DFT results

PET-MAD-S 1.6 (machine-learned potential) predicts that Al₂YScN₄ (R3m) has an E_f of -1.6 eV per atom.